{"compound": "SmCsSiS4", "space_group": "P212121", "system": "Va(S) center, site 4a at 0.11 0.25 0.85", "method": "HSE06", "remark": "4f levels left out", "(2+/1+) defect level above the top of the valence band [eV]": 1.44, "(2+/1+) defect level below the bottom of the conduction band [eV]": 2.38, "(1+/0) defect level above the top of the valence band [eV]": 1.50, "(1+/0) defect level below the bottom of the conduction band [eV]": 2.32}